1. Cu2InGaO4 in P-6m2, +0.75% uniaxial strain along [0001]: r2SCAN+D4 energy relative to the unstrained cell 0.748 meV/atom, uniaxial stress, positive in tension 2.639 GPa
2. SnAg₂Au₃ in C2/m, +2.4% biaxial (001) strain at constant perpendicular cell length: DFT-PBEsol (remark: doubtful) energy relative to the unstrained cell 17.32 meV/atom
3. GaInPSb in Pmm2, -2.4% biaxial (001) strain at constant perpendicular cell length: CHGNet 0.3.0 (machine-learned potential) (remark: doubtful: it relaxed to a cell whose proportions differ from the given one's by over 8%) energy relative to the unstrained cell 9.691 meV/atom, mean in-plane stress, positive in tension -2.552 GPa
4. BiRbCs₂F₆ in Fm3̄m, +0.8% equibiaxial strain in (001): DFT (r2SCAN) energy relative to the unstrained cell 0.360 meV/atom, mean in-plane stress, positive in tension 0.602 GPa